ZrPt2S2Te4 (P3m1), neutral vacant S site (Va_{S}) (site 2 of 2), 36-atom supercell, referenced to the pure elements by vdW-DF2 (remark: doubtful: it includes the strain energy of another functional's geometry) -> ΔEf 1.3 eV
Ga3N2P (R3), neutral vacant N site (Va_{N}) (site 2 of 2), 24-atom supercell, referenced to the pure elements by r2SCAN+D3(BJ)-ATM -> ΔEf 2.4 eV
SrMg6La5 (C2/m), neutral vacant La site (Va_{La}) (site 2 of 3), 24-atom supercell, referenced to the pure elements by hybrid DFT (HSE06) (remark: doubtful: it includes the strain energy of another functional's geometry) -> ΔEf 2.0 eV
VIr7 (Fm-3m), neutral vacant Ir site (Va_{Ir}) (next to 12 Ir), Ir-rich case, periodic cell with 32 atoms by DFT (r2SCAN) -> ΔEf 2.0 eV
Cu2HgSnSe2Te2 (Fmm2), neutral Se-on-Te antisite (Se_{Te}), 32-atom supercell, referenced to the pure elements by r2SCAN+D3(BJ)-ATM -> ΔEf -0.3 eV
Fe2Al3 (I4/mmm), neutral vacant Fe site (Va_{Fe}), Fe-rich case, periodic cell with 25 atoms by TPSS (remark: doubtful: it includes the strain energy of another functional's geometry) -> ΔEf 1.5 eV
Ag6Cu (R-3), neutral Ne in an interstitial position (Ne_{i}), Cu-rich case, periodic cell with 28 atoms by PET-OMat-S (machine-learned potential) -> ΔEf 2.8 eV
TaNi14Zn (P4/mmm), neutral vacant Ni site (Va_{Ni}) (site 4 of 5), 32-atom supercell, referenced to the pure elements by DFT (PBEsol) -> ΔEf 1.4 eV
Hf2ZrRhAu2Al3 (Amm2), neutral H in an interstitial position (H_{i}), 36-atom supercell, referenced to the pure elements by DFT (PBEsol) -> ΔEf -0.1 eV
SrMgAl3 (I-4m2), neutral Mg self-interstitial (Mg_{i}), 45-atom supercell, referenced to the pure elements by hybrid DFT (HSE06) (remark: doubtful: it includes the strain energy of another functional's geometry) -> ΔEf 2.0 eV
NaAuPbTe2 (P-1), neutral Pb self-interstitial (Pb_{i}), 30-atom supercell, referenced to the pure elements by r2SCAN+SOC (remark: doubtful: it includes the strain energy of another functional's geometry) -> ΔEf 1.5 eV
Nb6WC2N5 (P1), neutral C-on-N antisite (C_{N}) (site 2 of 5), 28-atom supercell, referenced to the pure elements by hybrid DFT (HSE06) (remark: doubtful: it includes the strain energy of another functional's geometry) -> ΔEf 1.8 eV